Calculated properties

cubic AgAl5S8 in F-43m (at 300 K) was studied in r2SCAN, where its 50% thermal conductivity accumulation frequency at 100 nm grain size equals 105 1/cm and its 90% thermal conductivity accumulation frequency at 100 nm grain size equals 243 1/cm. Within r2SCAN with spin–orbit coupling, holes in BaCuSeF in P4/nmm is found to have a maximum power factor per unit relaxation time (PF/τ) at 300 K of 10 ×10¹⁰ W/(m K² s), a maximum power factor per unit relaxation time (PF/τ) at 600 K of 24 ×10¹⁰ W/(m K² s) and a maximum power factor per unit relaxation time (PF/τ) at 900 K of 34 ×10¹⁰ W/(m K² s). Within r2SCAN+U+rVV10 and HSE06, tetragonal CoMnSe2 in P-4m2 is found to have a highest polar LO phonon frequency of 256 1/cm. monoclinic In2Se2S in C2/m was studied in r2SCAN and r2SCAN+rVV10, where its static relative permittivity equals 12.3. NaErO2 in C2/c was studied in r2SCAN, where its averaged Na self-IFC equals 66 N/m, its averaged Er self-IFC equals 261 N/m and its averaged O self-IFC equals 152 N/m. Within PBEsol with spin–orbit coupling, tetragonal Sc4SbTe3 in I4/mmm is found to have an electrical resistivity at 300 K of 38.0 μΩ·cm. Within r2SCAN+rVV10, tetragonal ordered AgIn0.5Al0.5Te2 in I-4 (at 300 K) is found to have a lattice thermal conductivity κ_L of 1.4 W/mK, a κ_L (isotopically pure) of 1.4 W/mK, a lattice thermal conductivity at a grain size of 100 nm of 0.82 W/mK, a lattice thermal diffusivity of 1.2 mm²/s, a C_V of 1.25 MJ/(m³ K) and an anharmonic linewidth/frequency (heat-capacity-weighted, %) of 3.8. Within r2SCAN with spin–orbit coupling, free holes in monazite-type LaAsO4 is found to have a Seebeck coefficient (1e+18 cm⁻³ doping, 600 K) of 764 uV/K, a Seebeck coefficient (1e+19 cm⁻³ doping, 600 K) of 565 uV/K, a Seebeck coefficient (1e+20 cm⁻³ doping, 600 K) of 368 uV/K and a Seebeck coefficient (1e+21 cm⁻³ doping, 600 K) of 182 uV/K. Within HSE06 with spin–orbit coupling, n-type carriers in triclinic Sn2GeF6 in P-1 is found to have a Seebeck coefficient (1e+18 cm⁻³ doping, 300 K) of -523 uV/K, a Seebeck coefficient (1e+19 cm⁻³ doping, 300 K) of -326 uV/K, a Seebeck coefficient (1e+20 cm⁻³ doping, 300 K) of -146 uV/K and a Seebeck coefficient (1e+21 cm⁻³ doping, 300 K) of -48 uV/K. triclinic CoSb2O3Br2 in P-1 was studied in HSE06, where its ε_∞ equals 4.46, its optical refractive index equals 2.11, its double refraction equals 0.246, its sub-gap reflectivity R equals 0.128 and its electronic dipole polarizability equals 20.7 Å³ per formula unit. tetragonal Mg2CoH5 in P4/nmm was studied in r2SCAN, where its distance between the nearest cobalt and hydrogen atoms equals 1.51 Å and its distance between the nearest magnesium and hydrogen atoms equals 2.17 Å. FeB-type YNi was studied in r2SCAN (remark: without LO-TO splitting), where its top zone-centre optical mode equals 185 1/cm. Within r2SCAN, monoclinic YWN3 in Pm (at 300 K) is found to have a median mean free path (MFP) of heat-conducting phonons of 66 nm, a median group velocity of heat-carrying phonons of 3.2 km s⁻¹ and a median heat-carrier lifetime of 18 ps. CuO in P42/mmc was studied in r2SCAN, where its magnetization M equals 0.00 μB per atom. Within r2SCAN, orthorhombic Gd3GaO6 in Cmc2_1 is found to have a phonon cut-off frequency ν_max of 671 1/cm, a maximum longitudinal phonon frequency at the Gamma point of 665 1/cm, an arithmetic mean of the phonon frequencies of 314 1/cm, a Debye temperature θ_D from the average phonon frequency of 601 K, a widest gap in the phonon density of states of 39 1/cm and a zero-point vibrational energy (ZPVE) of 58.3 meV atom⁻¹. La4FeGa3O12 in P-1 was studied in HSE06, where its ε_∞ equals 4.57, its optical refractive index equals 2.14, its double refraction equals 0.049, its sub-gap reflectivity R equals 0.131 and its electronic dipole polarizability equals 30.9 Å³ per formula unit. Within r2SCAN, tetragonal Zr2Ni2AlSb in I-42d (at 300 K) is found to have a median mean free path (MFP) of heat-conducting phonons of 60 nm, a median group velocity of heat-carrying phonons of 3.2 km s⁻¹ and a median heat-carrier lifetime of 17 ps. Within HSE06 with spin–orbit coupling, n-type carriers in santite (KB5O6(OH)4·2H2O) is found to have a Seebeck coefficient (1e+18 cm⁻³ doping, 600 K) of -516 uV/K, a Seebeck coefficient (1e+19 cm⁻³ doping, 600 K) of -320 uV/K and a Seebeck coefficient (1e+20 cm⁻³ doping, 600 K) of -142 uV/K. orthorhombic ZnInON in Pca2_1 was studied in r2SCAN, where its vibrational free energy at 50 K equals 59 meV atom⁻¹, its vibrational free energy at 100 K equals 57 meV atom⁻¹, its vibrational free energy at 200 K equals 46 meV atom⁻¹, its vibrational free energy at 298 K equals 26 meV atom⁻¹, its vibrational free energy at 600 K equals -71 meV atom⁻¹ and its vibrational free energy at 1000 K equals -255 meV atom⁻¹. hexagonal DyIr3B2 in P6/mmm was studied in r2SCAN with spin–orbit coupling (remark: The undoped crystal's own electrons and holes change the coefficient by 10 μV/K or more up to 10²¹ per cm³ at 300 K, up to 10²¹ at 600 K and up to 10²¹ at 900 K, and the second set's often at heavier doping and lower temperature too. Those values, of which some even have their sign reversed, hang on the overlap, and on giving electrons and holes the same relaxation time. r2SCAN can close a real gap. In the DFT code and without spin-orbit coupling, HSE06 gives these bands no gap), where its undoped electrical conductivity over relaxation time along the a axis at 300 K equals 190 ×10¹⁸ per Ω m s, its undoped electrical conductivity over relaxation time along the a axis at 600 K equals 190 ×10¹⁸ per Ω m s, its undoped electrical conductivity over relaxation time along the a axis at 900 K equals 190 ×10¹⁸ per Ω m s, its undoped electrical conductivity over relaxation time along the c axis at 300 K equals 670 ×10¹⁸ per Ω m s, its undoped electrical conductivity over relaxation time along the c axis at 600 K equals 700 ×10¹⁸ per Ω m s and its undoped electrical conductivity over relaxation time along the c axis at 900 K equals 710 ×10¹⁸ per Ω m s. monoclinic BiInS3 in P2_1/m (at 300 K) was studied in r2SCAN+rVV10, where its lattice thermal conductivity κ_L equals 1.8 W/mK, its κ_L (isotopically pure) equals 1.8 W/mK, its lattice thermal conductivity at a grain size of 100 nm equals 1.3 W/mK, its lattice thermal diffusivity equals 1.1 mm²/s, its C_V equals 1.56 MJ/(m³ K) and its anharmonic linewidth/frequency (heat-capacity-weighted, %) equals 4.0. Within r2SCAN+U and HSE06, SrLaMnSnO6 in P1 is found to have a largest thickness-shear coupling k² of 0.4 %, a largest effective e_31 of a substrate-clamped film of 0.39 C m⁻² and a largest piezoelectric energy harvesting (PEH) figure of merit of 0.87 GPa. MgCo3MnO8 in C2 was studied in r2SCAN+U, where its phonon cut-off frequency ν_max equals 694 1/cm, its maximum longitudinal phonon frequency at the Gamma point equals 686 1/cm, its arithmetic mean of the phonon frequencies equals 445 1/cm, its Debye temperature θ_D from the average phonon frequency equals 854 K, its widest gap in the phonon density of states equals 0 1/cm and its zero-point vibrational energy (ZPVE) equals 82.8 meV atom⁻¹. Within HSE06 with spin–orbit coupling, free holes in monoclinic Ag2PdP2O7 in C2/c is found to have a maximum power factor per unit relaxation time (PF/τ) at 300 K of 7.7 ×10¹⁰ W/(m K² s), a maximum power factor per unit relaxation time (PF/τ) at 600 K of 11 ×10¹⁰ W/(m K² s) and a maximum power factor per unit relaxation time (PF/τ) at 900 K of 12 ×10¹⁰ W/(m K² s). monoclinic BiGaTe in Pm was studied in r2SCAN and r2SCAN+rVV10 (remark: signs depend on the cell's orientation), where its lattice-mediated part of the Pockels coefficient r33 equals 3.62 pm/V, its lattice-mediated part of the Pockels coefficient r11 equals 0.14 pm/V, its lattice-mediated part of the Pockels coefficient r62 equals -0.30 pm/V, its lattice-mediated part of the Pockels coefficient r21 equals -0.10 pm/V, its lattice-mediated part of the Pockels coefficient r51 equals 0.17 pm/V and its lattice-mediated part of the Pockels coefficient r53 equals 0.20 pm/V. Within r2SCAN, hexagonal BaPd3Ag2 in P6/mmm is found to have an a-axis resistivity at 300 K of 20 μΩ·cm and an electrical resistivity along the c axis at 300 K of 9.9 μΩ·cm. cubic Sc3Ni20B6 in Fm-3m was studied in r2SCAN, where its first moment of the normalized scandium partial phonon density of states equals 234 1/cm, its first moment of the normalized nickel partial phonon density of states equals 212 1/cm and its first moment of the normalized boron partial phonon density of states equals 486 1/cm. Within r2SCAN, AlB2-type MgB2 in P6/mmm is found to have an average linear thermal expansion coefficient at 1000 K of 12.5 ×10⁻⁶ K⁻¹. Within r2SCAN, rhabdophane-type NdPO4 is found to have an ε_∞ of 2.77, a lattice contribution to the static dielectric constant of 4.95, an optical refractive index of 1.66, a double refraction of 0.101, a sub-gap reflectivity R of 0.062 and an electronic dipole polarizability of 8.27 Å³ per formula unit. In the lab, NdPO4 (monazite, P21/c) shows a refractive index of 1.86 (at 589 nm, greatest principal value, natural mineral). Within r2SCAN+rVV10, monoclinic SbTeSe3 in P2_1/m (remark: has imaginary modes; without LO-TO splitting) is found to have a top zone-centre optical mode of 235 1/cm. Within r2SCAN+rVV10, vacancy-ordered double perovskite Cs2PtCl6 is found to have a one-dimensional rms displacement of Cs atoms at 298 K of 0.147 Å, a one-dimensional rms displacement of Pt atoms at 298 K of 0.118 Å and a one-dimensional rms displacement of Cl atoms at 298 K of 0.146 Å. Within r2SCAN+rVV10, trigonal Mg2In2Se4S in P-3m1 (at 300 K) is found to have a 50% thermal conductivity accumulation frequency of 46 1/cm and a 90% thermal conductivity accumulation frequency of 79 1/cm.